Computed values

TiSiO4 in P2/c
functional: GGA-PBEsol
E_form: -2.91 eV atom⁻¹

rhombohedral Li₂RbAsBr₆ in R3̄
functional: GGA-PBEsol
E_form: -1.29 eV atom⁻¹

ScFeO3 in Amm2
functional: optB88-vdW
remark: not the ground state; doubtful: it includes the strain energy of another functional's geometry
E_form: -2.39 eV atom⁻¹

tetragonal PTe in I4/mmm
functional: HSE
E_form: 0.33 eV atom⁻¹

orthorhombic GaZnHf₂ in Amm2
functional: LDA
remark: doubtful: it includes the strain energy of another functional's geometry
E_form: -0.37 eV atom⁻¹

orthorhombic PbZnAg₂S₂Te₂ in Fmm2
functional: LDA
E_form: -0.22 eV atom⁻¹

orthorhombic FeLiCl₄ in Cmmm
functional: GGA-PBEsol
remark: doubtful: it relaxed to a cell whose proportions differ from the given one's by over 8%
E_form: -1.10 eV atom⁻¹

MgCu2GeTeSe3 in Cm
functional: PET-OMat-S+D3(BJ) (machine-learned potential)
E_form: -0.37 eV atom⁻¹

cubic Ni₃Si in Pm3̄m
functional: MACE-MPA-0 (machine-learned potential)
E_form: -0.44 eV atom⁻¹
expt.: formation enthalpy -149 kJ/mol (298 K)

rhombohedral SnGa₂GeSe₂ in R3m
functional: rVV10
E_form: -0.29 eV atom⁻¹

monoclinic YInSc₂N₄ in P2/m
functional: LDA
E_form: -1.63 eV atom⁻¹

hexagonal Ti₄C₂AsP in P6̄m2
functional: r²SCAN
E_form: -1.11 eV atom⁻¹

trigonal HfCs₂F₆ in P3̄m1
functional: GGA-PBEsol
E_form: -3.45 eV atom⁻¹

Ca5Se4Te in I4/m
functional: r²SCAN
E_form: -2.23 eV atom⁻¹

trigonal PtFeRe in P3m1
functional: r²SCAN
remark: not the ground state; doubtful
E_form: 0.06 eV atom⁻¹

TaWNb2C4 in P3m1
functional: PET-OMat-S (machine-learned potential)
E_form: -0.19 eV atom⁻¹

SrAl2Ga2S7 in P-1
functional: optPBE-vdW
remark: doubtful: it includes the strain energy of another functional's geometry
E_form: -1.25 eV atom⁻¹

monoclinic ScYNaKSe₄ in P2/m
functional: SOGGA
remark: doubtful: it includes the strain energy of another functional's geometry
E_form: -1.59 eV atom⁻¹

monoclinic Rb₂CsBr₃F₆ in C2/m
functional: mBEEF
E_form: -2.00 eV atom⁻¹

rhombohedral AlB₃N₃P in R3m
functional: RPA@r²SCAN
E_form: -0.69 eV atom⁻¹

trigonal MoWSSe₃ in P3m1
functional: r²SCAN-L
remark: doubtful: it includes the strain energy of another functional's geometry
E_form: -0.70 eV atom⁻¹

hexagonal PdBaSb in P6̄m2
functional: GGA-PBEsol
E_form: -0.90 eV atom⁻¹

tetragonal B₇N₄Sb₃ in I4̄m2
functional: PET-OMat-S (machine-learned potential)
E_form: 0.21 eV atom⁻¹

A15 Nb₃Si in Pm3̄n
functional: optB86b-vdW
E_form: -0.35 eV atom⁻¹

rhombohedral RhRbS₂ in R3̄m
functional: RPA@r²SCAN
E_form: -0.95 eV atom⁻¹

tetragonal LiKTe in P4/nmm
functional: TPSS
E_form: -1.14 eV atom⁻¹

monoclinic SbGa₃NAs₃ in Pm
functional: MACE-MPA-0 (machine-learned potential)
remark: doubtful: it relaxed to a cell whose proportions differ from the given one's by over 8%
E_form: -0.07 eV atom⁻¹

PtCo3 in Pm-3m
functional: PET-OMat-S (machine-learned potential)
E_form: -0.06 eV atom⁻¹

zinc-blende BeS
functional: r²SCAN
E_form: -1.24 eV atom⁻¹
expt.: formation enthalpy -56.1 kcal/mol (298 K)

orthorhombic CoW₂Ti in Imm2
functional: MACE-MPA-0 (machine-learned potential)
E_form: 0.04 eV atom⁻¹

Na2S in Pnma
functional: PBEsol+D3(BJ)
remark: doubtful: it includes the strain energy of another functional's geometry
E_form: -1.23 eV atom⁻¹
expt.: Na2S (Fm-3m): formation enthalpy -364.8 kJ/mol (298 K)

orthorhombic CuRhIrTi in Pmmm
functional: PET-OMAD-S (machine-learned potential)
E_form: -0.55 eV atom⁻¹